First-principles data

Crystal	Symmetry	System	Functional	Remark	Result	observed
HfTaAu	No. 129	(1 0 0) surface, film 10.3 angstroms in thickness	HSE06 hybrid DFT	-	work function Φ 3.8 eV	-
hcp cobalt metal	No. 194	substitutional Ge (GeCo), 6.25% Ge substitution	HSE06 hybrid DFT	-	average DOS within approximately ±0.4 eV of the Fermi level 0.278 states/eV per atom; spin polarization ratio near the Fermi energy -25.56 %; total spin moment per cell 28.57 Bohr magnetons; largest atomic spin magnetic moment 2.046 Bohr magnetons	-
Te4O9	R-3	Br substituting for Te (6-fold site), 1 in 8	DFT-LDA	doubtful: the moment doesn't fit the electron count, so bands are partly filled on this k-mesh	total spin moment per cell 0.706 Bohr magnetons; largest atomic spin magnetic moment 0.094 Bohr magnetons	-
TiGa$_{6}$	No. 194	neutral antisite Ti on the Ga sublattice (TiGa) (site 1 of 2), gallium-rich, 28 atoms/cell	r2SCAN+D3(BJ)-ATM+SOC	-	defect formation energy 1.4 eV	-
Zr$_{3}$VC$_{2}$	No. 194	neutral C vacancy (Vac$_\text{C}$), 36-site supercell, all Δμ = 0 relative to the elemental phases	HSE06 hybrid DFT	not the ground state; doubtful: it includes the strain energy of another functional's geometry	defect formation energy 2.4 eV	-
nickel(II) metavanadate	No. 15	neutral O interstitial (O$_\text{i}$), supercell size: 36 atoms	r2SCAN meta-GGA	-	total spin moment per cell 8 Bohr magnetons; largest atomic spin magnetic moment 1.662 Bohr magnetons	-
YPS	No. 11	Ti replacing Y (TiY), 1/8 substitution	PET-OMat-S (machine-learned potential)	-	substitution energy E$_{sub}$ 3.4 eV	-
AuAl	P4/nmm	-	PET-OMAD-S (machine-learned potential)	-	ΔH$_{f}$ -0.4 eV atom⁻¹	AuAl (β): formation enthalpy = -77.4 kJ/mol
Ti$_{2}$Sn$_{3}$S$_{8}$Se$_{2}$	No. 156	neutral S vacancy (VS) (site 2 of 8), supercell size: 45 atoms	HSE06+D3(BJ)	-	calculated max. energy gap near E$_{F}$ 0.563 eV; calculated energy separation between the highest filled and lowest empty states 0.563 eV	-
Hf$_{4}$ZnGa	No. 124	-	DFT (PBEsol)	-	average DOS within approximately ±0.4 eV of the Fermi level 1.054 states/eV per atom; shear modulus (VRH average) 47.46 GPa; modulus of elasticity (Hill average) 126.0 GPa; C$_{11}$ 184.2 GPa; C$_{12}$ 78.63 GPa; C$_{13}$ 104.3 GPa	-
La$_{2}$RhAl$_{4}$Ge$_{2}$	No. 139	(1 0 0) surface, film 6.4 angstroms in thickness	N12	-	work function Φ 3.4 eV	-
Hf$_{2}$Zr$_{2}$Nb$_{3}$N$_{7}$	No. 12	-	HSE12+SOC	-	calculated energy gap 0.0 eV	-